| formula | symmetry | case | method | result |
|---|---|---|---|---|
| HfIr$_2$Ga | I4/mmm | (001) plane strained biaxially by -2.4%, remaining dimensions unchanged | PET-OMat-S (machine-learned potential) | lowest optical phonon at the zone centre (negative if imaginary) 126.1 cm⁻¹ |
| In$_5$As$_4$Sb | R3m | - | HSE | energy of formation -0.3 eV per atom |